crystal  system  theory  remark  E_ads for reactive adsorption from the gas phase (negative if exothermic) [eV]
SiMe3F adsorbed on bare Ru(0001)  coverage 0.99 per nm², reacted: split into SiC2H6F (on Ru) and CH3 (on Ru), 1 Si-C bond opened  rev-vdW-DF2  the same calculation in r2SCAN+rVV10 missed its lab check; other products may be lower  -0.73
AlCl3 on hydroxylated w-ZnO(0001) with 5.6 bridge-bonded OH per nm²  coverage 0.92 per nm², reacted: split into AlCl2 (on O and Zn) and Cl (on Zn), 1 Al-Cl bond opened  HSE06-D3//r2SCAN+rVV10  not checked against measurements; the slab has an unscreened polarization field; counts from the monomer, though the vapour can be largely dimers; other products may be lower  -5.25
adsorbed SiH4 on rutile TiO2(110) after fluorination to 5.2 terminal plus 5.2 bridging F per nm²  coverage 0.87 per nm², reacted: split into SiH2F2 (with F2 from the surface, unbound) and H2 (unbound), 2 Si-H bonds opened and 1 H-H bond formed  RPBE-D3//r2SCAN+rVV10  not checked against measurements; electrons probably enter the slab's conduction band, so it's sensitive to the cell and method; depends on the slab's thickness; the surface is metastable, as it has a lower form; other products may be lower  -2.35
AlMe3 adsorbed on amorphous InGaZnO4 with 6.9 OH per nm²  coverage 0.86 per nm², reacted: split into AlC2H6 (on O) and CH3 (on Ga), 1 Al-C bond opened  HSE06-D3//r2SCAN+rVV10  not checked against measurements; one small patch, and a learned potential made the glass; counts from the monomer, though the vapour can be largely dimers; the surface is metastable, as it has a lower form; other products may be lower  -2.88
NF3 adsorbed on the clean, buckled-dimer Si(100)-p(2×2) surface  coverage 0.85 per nm², reacted: split into N (on Si) and 3 × F (on Si), 3 F-N bonds opened  rev-vdW-DF2//r2SCAN+rVV10  the same calculation in r2SCAN+rVV10 missed its lab check; other products may be lower  -12.57
HexSH adsorbed on bare β-Mo2N(001)  coverage 0.69 per nm², reacted: split into C6H13S (on Mo) and H (on Mo), 1 S-H bond opened  r2SCAN+rVV10  this method missed its lab check; the surface is metastable, as it has a lower form; other products may be lower  -3.38
NF3 adsorbed on hydroxylated monoclinic HfO2(-111), with 2.3 terminal OH and 2.3 bridging OH per nm²  coverage 0.76 per nm², reacted: split into NF (on O) and 2 × F (on Hf), 2 F-N bonds opened  HSE06-D3//r2SCAN+rVV10  not checked against measurements; other products may be lower  -4.09
adsorption structure of HCl on bare, non-hydroxylated β-Si3N4(0001)  coverage 0.67 per nm², reacted: split into Cl (on Si) and H (on N), 1 Cl-H bond opened  r2SCAN+rVV10  not checked against measurements; the surface is metastable, as it has a lower form; other products may be lower  -3.63
O2(ads) on clean Ni(111)  coverage 1.20 per nm², reacted: split into 2 × O (on Ni), 1 O-O bond opened  rev-vdW-DF2  the same calculation in r2SCAN+rVV10 missed its lab check; other products may be lower  -4.77
DMAS on bare Pt(111)  coverage 0.94 per nm², reacted: split into SiC2H6N (on Pt) and 3 × H (on Pt), 3 Si-H bonds opened  r2SCAN+rVV10  this method missed its lab check  -4.58
AlMe3 adsorbed on α-quartz SiO2(0001) with 9.7 F per nm²  coverage 0.70 per nm², reacted: split into AlC2H6F (with F from the surface, on F) and CH3 (on Si), 1 Al-C bond opened  r2SCAN+rVV10  not checked against measurements; counts from the monomer, though the vapour can be largely dimers; other products may be lower  -1.39
SiCl4 adsorbed on hydroxylated monoclinic ZrO2(-111), with 2.3 terminal OH, 2.3 bridging OH and 2.3 H2O per nm²  coverage 0.75 per nm², reacted: split into SiCl3 (on O) and Cl (on Zr), 1 Si-Cl bond opened  HSE06-D3//r2SCAN+rVV10  not checked against measurements; other products may be lower  -2.68
H2 on unpassivated AlN(10-10)  coverage 1.08 per nm², reacted: split into H (on N) and H (on Al), 1 H-H bond opened  rev-vdW-DF2//r2SCAN+rVV10  not checked against measurements; other products may be lower  -1.25
BF3/NiSi(010), clean surface, Pnma setting (b shortest)  coverage 0.89 per nm², reacted: split into BF2 (on Si) and F (on Si), 1 B-F bond opened  vdW-DF2  not checked against measurements; the thin slab distorts; the surface is metastable, as it has a lower form; other products may be lower  -0.74
TMGa on the bare RuAl(110) surface  coverage 1.00 per nm², reacted: split into GaCH3 (on Ru), CH3 (on Ru) and CH3 (on Al and Ru), 2 Ga-C bonds opened  vdW-DF2  the same calculation in r2SCAN+rVV10 missed its lab check; other products may be lower  -1.30
Co2(CO)8 adsorbed on bare CoSi2(111), ending in a Si-Co-Si trilayer  coverage 0.91 per nm², reacted: split into 2 × CoC4O4 (on Co and Si), 1 Co-Co bond opened  rev-vdW-DF2  not checked against measurements; other products may be lower  -2.60